Computed values

When Ga9Mg2Y (space group P4/mmm) is calculated with DFT (r2SCAN), the formation energy is -0.19 eV per atom.